Simulation summary

Crystal  Space group  Functional  Result
LaCuBN  P4/nmm, no. 129  PBEsol  density of states N(E) averaged over approximately EF ± 0.2 eV 0.446 states/eV per atom; shear modulus (VRH average) 69.23 GPa; VRH-averaged elastic modulus E 179.3 GPa; stiffness matrix element C11 210.6 GPa; stiffness matrix element C12 130.5 GPa; stiffness matrix element C13 99.90 GPa
Ca3Ag2  Immm, no. 71  MS0  density of states N(E) averaged over approximately EF ± 0.2 eV 0.684 states/eV per atom